According to r²SCAN, UCuGa in P6_3/mmc, hexagonal has a first-neighbor distance r(Cu–Ga) of 2.67 angstrom and a smallest uranium–uranium separation d_min of 2.86 angstrom. According to r2SCAN+U, CdNpO4 in Cmmm, orthorhombic has a first-neighbor distance r(Np–O) of 1.92 angstrom and a first-neighbor distance r(Cd–O) of 2.25 angstrom. At the r²SCAN level, Sc2HfRu2 in Cmmm, orthorhombic shows a first-neighbor distance r(Sc–Ru) of 2.74 angstrom and a first-neighbor distance r(Hf–Ru) of 2.78 angstrom. At the r2SCAN+rVV10 level, Tl2PtBr2Cl2 in Pmm2, orthorhombic shows a first-neighbor distance r(Pt–Cl) of 2.32 angstrom, a first-neighbor distance r(Pt–Br) of 2.43 angstrom and a first-neighbor distance r(Tl–Cl) of 3.25 angstrom. According to r²SCAN, Ca3Ag8Bi in R3m has a smallest silver–silver separation d_min of 2.80 angstrom, a first-neighbor distance r(Ca–Ag) of 3.20 angstrom and a first-neighbor distance r(Ag–Bi) of 3.31 angstrom. According to r²SCAN, ScCu6Al in Pm-3, cubic has a smallest copper–copper separation d_min of 2.31 angstrom, a first-neighbor distance r(Cu–Al) of 2.62 angstrom and a first-neighbor distance r(Sc–Cu) of 2.64 angstrom. According to r²SCAN, La3PuO4Cl4 in Pmm2, orthorhombic has a first-neighbor distance r(Pu–O) of 2.32 angstrom, a first-neighbor distance r(La–O) of 2.38 angstrom, a first-neighbor distance r(La–Cl) of 3.15 angstrom and a first-neighbor distance r(Pu–Cl) of 3.18 angstrom. According to r²SCAN, Y2NiPd3Ga4 in P-4m2, tetragonal has a first-neighbor distance r(Ni–Ga) of 2.44 angstrom, a first-neighbor distance r(Pd–Ga) of 2.44 angstrom and a first-neighbor distance r(Y–Pd) of 3.13 angstrom. According to r²SCAN, Au3Bi in R-3m has a smallest gold–gold separation d_min of 2.78 angstrom and a first-neighbor distance r(Au–Bi) of 3.24 angstrom. At the r²SCAN level, LuNi5Sn in Pnma shows a smallest nickel–nickel separation d_min of 2.38 angstrom, a first-neighbor distance r(Ni–Sn) of 2.52 angstrom and a first-neighbor distance r(Lu–Ni) of 2.74 angstrom. At the r2SCAN+rVV10 level, NH4PO2N2H4 in P2_1/c, monoclinic shows a first-neighbor distance r(N–H) of 1.02 angstrom and a first-neighbor distance r(P–O) of 1.51 angstrom. According to r²SCAN, Ba2Sr6Mg in Immm, orthorhombic has a first-neighbor distance r(Sr–Mg) of 3.76 angstrom and a smallest barium–barium separation d_min of 4.35 angstrom. At the r²SCAN level, La3Ni2Ag4 in C2/m, monoclinic shows a first-neighbor distance r(Ni–Ag) of 2.64 angstrom and a first-neighbor distance r(La–Ni) of 2.99 angstrom. According to r2SCAN+rVV10, Tl2Hg2ZrI6 in C2/m has a first-neighbor distance r(Zr–I) of 2.87 angstrom, a first-neighbor distance r(Tl–I) of 3.38 angstrom and a first-neighbor distance r(Hg–I) of 3.63 angstrom. According to r²SCAN, SrCu5Ge2 in Immm, orthorhombic has a first-neighbor distance r(Cu–Ge) of 2.34 angstrom, a smallest copper–copper separation d_min of 2.39 angstrom and a first-neighbor distance r(Sr–Ge) of 3.12 angstrom. According to r²SCAN, CuSe2O5 in Pbcn has a first-neighbor distance r(Se–O) of 1.66 angstrom and a first-neighbor distance r(Cu–O) of 1.95 angstrom. At the r2SCAN+rVV10 level, Bi2CuS4 in Pnma, orthorhombic shows a first-neighbor distance r(Cu–S) of 2.15 angstrom and a first-neighbor distance r(Bi–S) of 2.71 angstrom. At the r²SCAN level, Tm5As2O10Cl in C2/m, monoclinic shows a first-neighbor distance r(As–O) of 1.75 angstrom, a first-neighbor distance r(Tm–O) of 2.16 angstrom and a first-neighbor distance r(As–Cl) of 2.99 angstrom. At the r2SCAN+rVV10 level, Sm2SiAt2 in R-3m, rhombohedral shows a first-neighbor distance r(Sm–Si) of 2.95 angstrom and a first-neighbor distance r(Sm–At) of 3.28 angstrom. According to r²SCAN, Li4ZrNbTe2O12 in P1, triclinic has a first-neighbor distance r(Te–O) of 1.90 angstrom, a first-neighbor distance r(Nb–O) of 1.91 angstrom, a first-neighbor distance r(Li–O) of 1.97 angstrom and a first-neighbor distance r(Zr–O) of 2.02 angstrom. According to r²SCAN, Mg3ZnIn2 in Ibam, orthorhombic has a first-neighbor distance r(Zn–In) of 2.83 angstrom and a first-neighbor distance r(Mg–In) of 2.90 angstrom. At the r2SCAN+rVV10 level, UHSeS in R3m, rhombohedral shows a first-neighbor distance r(U–H) of 2.18 angstrom, a first-neighbor distance r(U–S) of 2.69 angstrom and a first-neighbor distance r(H–Se) of 2.79 angstrom. At the r²SCAN level, Ba5SnGe2 in I4/mcm, tetragonal shows a smallest germanium–germanium separation d_min of 2.64 angstrom, a first-neighbor distance r(Ba–Ge) of 3.47 angstrom and a first-neighbor distance r(Ba–Sn) of 3.73 angstrom. At the r2SCAN+rVV10 level, C7H15BF3N3O3S in P-1 shows a first-neighbor distance r(H–N) of 1.02 angstrom, a first-neighbor distance r(C–H) of 1.08 angstrom, a first-neighbor distance r(H–B) of 1.21 angstrom, a first-neighbor distance r(C–N) of 1.33 angstrom, a first-neighbor distance r(C–F) of 1.34 angstrom and a first-neighbor distance r(O–S) of 1.45 angstrom. At the r²SCAN level, CaAu5Zn in I-4m2, tetragonal shows a first-neighbor distance r(Au–Zn) of 2.64 angstrom, a smallest gold–gold separation d_min of 2.80 angstrom and a first-neighbor distance r(Ca–Au) of 3.03 angstrom. At the r²SCAN level, PbCe2Si2S8 in Cc, monoclinic shows a first-neighbor distance r(Si–S) of 2.11 angstrom, a first-neighbor distance r(Ce–S) of 2.81 angstrom and a first-neighbor distance r(Pb–S) of 2.84 angstrom. According to r²SCAN, YGe in I4_1/amd, tetragonal has a smallest germanium–germanium separation d_min of 2.76 angstrom and a first-neighbor distance r(Y–Ge) of 2.97 angstrom. According to r2SCAN+U, Ba3Fe2Ta6O21 in C2/c, monoclinic has a first-neighbor distance r(Ta–O) of 1.85 angstrom, a first-neighbor distance r(Fe–O) of 1.93 angstrom and a first-neighbor distance r(Ba–O) of 2.75 angstrom. At the r2SCAN+rVV10 level, Au2S in P4/nmm shows a first-neighbor distance r(Au–S) of 2.39 angstrom. According to r2SCAN+rVV10, K2Zr(C2O4)3·2H2O in C2/c, monoclinic has a first-neighbor distance r(H–O) of 0.97 angstrom, a first-neighbor distance r(C–O) of 1.22 angstrom, a first-neighbor distance r(Zr–O) of 2.12 angstrom and a first-neighbor distance r(K–O) of 2.72 angstrom. According to r2SCAN+rVV10, C10H18CdN4O8 in C2/m, monoclinic has a first-neighbor distance r(H–O) of 0.98 angstrom, a first-neighbor distance r(N–H) of 1.03 angstrom, a first-neighbor distance r(H–C) of 1.08 angstrom, a first-neighbor distance r(C–O) of 1.26 angstrom, a first-neighbor distance r(N–C) of 1.33 angstrom and a smallest carbon–carbon separation d_min of 1.40 angstrom. According to r2SCAN+rVV10, C18H15FO in Pc, monoclinic has a first-neighbor distance r(C–H) of 1.08 angstrom, a smallest carbon–carbon separation d_min of 1.21 angstrom, a first-neighbor distance r(C–F) of 1.40 angstrom and a first-neighbor distance r(C–O) of 1.44 angstrom.